Simulation summary

formula & space group & system & functional & remark & result \\
\hline
reaction SiH$_{4}$* → SiH$_{3}$* + H* on Ni/Si-terminated NiSi(111) with 1.9 dmap (1-dimethylamino-2-propoxide) per nm² preadsorbed & - & 1.54 nm² cell, dmap: 1-dimethylamino-2-propoxide & rev-vdW-DF2 & not checked against measurements; an adsorbed state may be short-lived; the layer rearranges into a lower form than its reference; the layer has a lower arrangement that the search missed & reaction energy relative to isolated adsorbed species, without coadsorbate interactions -1.07 eV \\
the reaction Ni(cyclo[CCHCHCHCH])* → Ni* + cyclo[CCHCHCHCH]* on Al-terminated Ni2Al3(10-11) & - & - & harmonic transition-state theory on RPBE//rev-vdW-DF2 & the saddle is mainly another motion than the bond's breaking & log10 k$_{f}$(200 °C) in s⁻¹ -3.0; log10 k$_{f}$(300 °C) in s⁻¹ -0.1; log10 k$_{f}$(400 °C) in s⁻¹ 2.0; 300 °C reverse rate constant per site at unit coverages, log10(k/s⁻¹) 3.8 \\
β-phase Si$_{3}$N$_{4}$(0001) with mixed surface termination, 6.0 NH$_{2}$ plus 6.0 NH per nm² & - & etch step (*N)2(*NH)SiF + HF(g) + HF(g) → (*N)2SiF2···*NH2 + HF(g) (HF adding across the Si-N back bond (to *NH), with a second HF as the proton's relay), 1.50 nm² surface cell & ωB97M-V//r2SCAN+rVV10 & not checked against measurements & energy of the separated products relative to the separated reactants 0.21 eV; energy of the adsorbed products relative to the separated reactants, before desorption -0.48 eV; energy of the desorbed gaseous product relative to its adsorbed state 0.69 eV \\
substitutional Hf at a top-layer Si site of the Si/Ti-terminated Ti$_{5}$Si$_{3}$(0001) surface & - & - & r2SCAN+rVV10 on rescaled rev-vdW-DF2 geometries & the same calculation in rev-vdW-DF2 missed its lab check on pure metals; the slab may have a lower magnetic state & substitution energy E$_{sub}$ (Hf on the Si site, elemental solid reference states) 3.07 eV; segregation energy relative to the equivalent site 5.1 Å below the surface (negative if this site is favored) -1.01 eV \\
hexagonal lanthana & - & oxygen interstitial, total magnetic moment 0 μB for q = 0 and 1 μB for q = -1, metastable configuration at q = -1 & HSE06 & one charge is never the lowest (negative U); such energies were too low in their lab check & optical ionization energy (vertical) for electron detrapping from charge -1 1.30 eV \\
O/Ir(111) at θ = 1/4 ML, fcc hollow sites, (2×2) & - & band of the C-H stretch of CH bonded to two C and Ir (the lower in wavenumber of 2 such; one mode per cell) at the reacting site after the step RuCp2 → Ru(C5H5)* + C5H5*, cell area 1.0 nm² & PBEsol & such values missed their lab check in r2SCAN+rVV10; the product may have lower forms & harmonic wavenumber 3057 cm^-1 \\
gas-phase conversion of WCl$_{2}$F$_{4}$ to WCl$_{3}$F$_{3}$ via protonolysis by HCl with release of HF & - & - & transition-state theory with Eckart tunneling on PW6B95-D3(BJ)//ωB97X-D3(BJ) & the same calculation in ωB97M-V missed its lab check on rates & base-10 logarithm of the limiting high-pressure rate constant k$_{∞}$ in cm³ molecule⁻¹ s⁻¹ at 100 °C -27.3; base-10 logarithm of the limiting high-pressure rate constant k$_{∞}$ in cm³ molecule⁻¹ s⁻¹ at 200 °C -24.3; base-10 logarithm of the limiting high-pressure rate constant k$_{∞}$ in cm³ molecule⁻¹ s⁻¹ at 300 °C -22.3; base-10 logarithm of the limiting high-pressure rate constant k$_{∞}$ in cm³ molecule⁻¹ s⁻¹ at 400 °C -20.9 \\
cubic BAs & F-43m & Be on B's site next to interstitial H, in its lowest form at each charge & r²SCAN & the pair may not be bound; not checked against measurements & relaxation volume (charge state -2, electron reservoir at the VBM) 12.1 Å³; charge-state -2 relaxation volume, Fermi level pinned to the conduction band edge 14.3 Å³; minimum dE_f/dε over defect orientations for biaxial tensile strain in the (001) plane, q = -2, E$_{F}$ at the VBM -166 meV/%; maximum dE_f/dε over defect orientations for biaxial tensile strain in the (001) plane, q = -2, E$_{F}$ at the VBM -157 meV/%; strain sensitivity of the defect formation energy under [110] uniaxial tensile stress, signed minimum over orientations (q = -2, Fermi level at VBM) -110 meV/%; strain coefficient of the formation energy (tension positive) for uniaxial loading along [110] with free lateral relaxation, most positive over orientations, charge -2, Fermi level at E$_{V}$ -54 meV/% \\